Computed values

Compound & System & Method & Remark & Result \\
\hline
γ-InSe in space group R3m with Zn on 2% of its In sites, N(Zn) = 3.4×10²⁰ cm⁻³ & bulk van der Waals crystal, ordered neutral dopants on the site next to 3 Se and 1 In in the layer's lower half along z, lattice fixed at undoped-host r2SCAN+rVV10 values, 3m site, without spin-orbit coupling & r2SCAN on r2SCAN+rVV10 geometries & not checked against measurements; another form is close in energy, and other methods may prefer it & Fermi level below the valence band edge (undoped host with as many holes in rigid bands) 0.239 eV; density of states at the Fermi level (undoped host with as many holes in rigid bands) 2.4e+21 per eV per cm³ \\
2H-MoS2 (P63/mmc) with Sb on 2.08% of the S sites (7.7×10²⁰ cm⁻³) & bulk layered crystal, periodic array of neutral dopants, at the undoped r2SCAN+rVV10 lattice, no spin-orbit coupling & r2SCAN on r2SCAN+rVV10 geometries & not checked against measurements & Fermi level below the valence band edge (undoped host with as many holes in rigid bands) 0.382 eV; density of states at the Fermi level (undoped host with as many holes in rigid bands) 3.4e+21 per eV per cm³ \\
2H-phase MoS2 (P63/mmc) with 3.12% Nb-for-Mo substitution (dopant concentration 5.8×10²⁰ cm⁻³) & layered bulk crystal, periodic neutral dopants, pristine r2SCAN+rVV10 cell, no SOC & LAK on r2SCAN+rVV10 geometries & not checked against measurements & Fermi level below the valence band edge 0.298 eV; Fermi level below the conduction band edge 1.341 eV \\
2H-MoTe2 (P63/mmc) with V on 4.17% of the Mo sites (5.4×10²⁰ cm⁻³) & bulk layered crystal, periodic array of neutral dopants, at the undoped r2SCAN+rVV10 lattice, no spin-orbit coupling & TASK on r2SCAN+rVV10 geometries & not checked against measurements; the sampled k-points may miss some valleys & Fermi level below the valence band edge (undoped host with as many holes in jellium) 0.131 eV \\
ZnSe (F-43m) with Na on 1.56% of the Zn sites (3.4×10²⁰ cm⁻³) & periodic array of neutral dopants, at the undoped r2SCAN lattice, no spin-orbit coupling & TASK on r2SCAN geometries & not checked against measurements & Fermi level below the valence band edge (undoped host with as many holes in rigid bands) 0.092 eV; density of states at the Fermi level (undoped host with as many holes in rigid bands) 5.7e+21 per eV per cm³ \\
γ-InSe (R3m) with P on 6.25% of the Se sites (1.1×10²¹ cm⁻³) & bulk layered crystal, periodic array of neutral dopants, site beside 3 In (in its layer's lower half, along z), at the undoped r2SCAN+rVV10 lattice, site symmetry 3m, no spin-orbit coupling & TASK on r2SCAN+rVV10 geometries & not checked against measurements; another form is close in energy, and other methods may prefer it & Fermi level below the valence band edge (undoped host with as many holes in jellium) 0.481 eV \\
Si3Ge (P-4m2) with Tl on 6.25% of the Ge sites (7.5×10²⁰ cm⁻³) & ordered alloy, periodic array of neutral dopants, at the undoped r2SCAN lattice, no spin-orbit coupling & HSE06 on r2SCAN geometries & not checked against measurements & Fermi level below the valence band edge (undoped host with as many holes in jellium) 0.295 eV \\
GaSb (F-43m) with 6.25% of the Sb atoms replaced by Si (1.1×10²¹ cm⁻³) & ordered neutral dopants, r2SCAN+rVV10 lattice parameters of the pristine host, spin-orbit coupling neglected & DFT-r2SCAN & not checked against measurements & Fermi level below the valence band edge (undoped host with as many holes in rigid bands) 0.388 eV; density of states at the Fermi level (undoped host with as many holes in rigid bands) 4.8e+21 per eV per cm³ \\
Ge (Fd-3m) with Cd on 1.56% of the Ge sites (6.8×10²⁰ cm⁻³) & periodic array of neutral dopants, at the undoped r2SCAN lattice, no spin-orbit coupling, conduction band edge taken at L & LAK on r2SCAN geometries & not checked against measurements & Fermi level below the valence band edge (undoped host with as many holes in jellium) 0.483 eV \\
diamond:B (Fd-3m host, 3.12% B occupancy of the C sites, 5.5×10²¹ dopants per cm³) & neutral dopants arranged periodically, fixed undoped r2SCAN cell, without spin-orbit interaction & TASK on r2SCAN geometries & not checked against measurements & Fermi level below the valence band edge (undoped host with as many holes in jellium) 0.918 eV \\
AlSb (F-43m) with Cd on 6.25% of the Al sites (1.1×10²¹ cm⁻³) & periodic array of neutral dopants, at the undoped r2SCAN+rVV10 lattice, no spin-orbit coupling & LAK on r2SCAN geometries & not checked against measurements & Fermi level below the valence band edge 0.242 eV; Fermi level below the conduction band edge 1.795 eV \\
AlSb (F-43m) at a substitutional Zn doping level of 5.4×10²⁰ cm⁻³ (Al-site dopant fraction x = 3.12%) & ordered neutral dopants, r2SCAN+rVV10 lattice parameters of the pristine host, spin-orbit coupling neglected & HSE06 on r2SCAN geometries & not checked against measurements & Fermi level below the valence band edge (undoped host with as many holes in rigid bands) 0.177 eV; density of states at the Fermi level (undoped host with as many holes in rigid bands) 4.6e+21 per eV per cm³ \\